Simulation summary

Hf2ZrNbN4 (P4/mmm), neutral N vacancy (next to 2 Hf, 2 Nb and 2 Zr), 32-atom cell / PBEsol+DMFT / largest screened d-shell local moment in the paramagnetic phase: 0.114 μ_B / max. d-shell μ_inst: 1.640 μ_B
GaFe2Mn (Immm) / PBEsol+DMFT / largest screened d-shell local moment in the paramagnetic phase: 2.858 μ_B / max. d-shell μ_inst: 3.205 μ_B
Fe3Al (Fm-3m), Ga substituting for Fe (next to 8 Fe), 8.33% Ga / PBEsol+DMFT / largest screened d-shell local moment in the paramagnetic phase: 2.324 μ_B / max. d-shell μ_inst: 2.620 μ_B
NiHf2P (P2_1/m), (010) face, 3.6 Å film / PBEsol+DMFT / largest screened d-shell local moment in the paramagnetic phase: 0.076 μ_B / max. d-shell μ_inst: 1.044 μ_B / quasiparticle mass enhancement: 1.069
WMoTa2Si2C6 (Cm) / PBEsol+DMFT / largest screened d-shell local moment in the paramagnetic phase: 0.212 μ_B / max. d-shell μ_inst: 1.765 μ_B / quasiparticle mass enhancement: 1.058
AlMn2Mo (Fm-3m), (110) face, 6.2 Å film / PBEsol+DMFT / largest screened d-shell local moment in the paramagnetic phase: 3.316 μ_B / max. d-shell μ_inst: 3.524 μ_B
Sc2V2O7 (C2/m) / PBEsol+DMFT / largest screened d-shell local moment in the paramagnetic phase: 0.817 μ_B / max. d-shell μ_inst: 1.608 μ_B
CrTi2Zr2N5 (R3m), neutral zirconium monovacancy (V_{Zr}) (site 1 of 2), 40-atom cell / PBEsol+DMFT / largest screened d-shell local moment in the paramagnetic phase: 2.370 μ_B / max. d-shell μ_inst: 2.732 μ_B
Ba3ZrRu2O9 (P63/mmc) / PBEsol+DMFT / largest screened d-shell local moment in the paramagnetic phase: 0.966 μ_B / max. d-shell μ_inst: 1.679 μ_B
PtCo3Fe3Mn (P4mm) / PBEsol+DMFT (remark: not the ground state) / largest screened d-shell local moment in the paramagnetic phase: 3.222 μ_B / max. d-shell μ_inst: 3.473 μ_B
manganese ditelluride (Cmcm), substitutional aluminum impurity at the manganese site (Al_{Mn}), 1 in 8 / PBEsol+DMFT / largest screened d-shell local moment in the paramagnetic phase: 3.425 μ_B / max. d-shell μ_inst: 3.600 μ_B
Mn2TaS6 (C2/m), neutral interstitial hydrogen (H_{i}), 27-atom cell / PBEsol+DMFT / largest screened d-shell local moment in the paramagnetic phase: 2.774 μ_B / max. d-shell μ_inst: 3.080 μ_B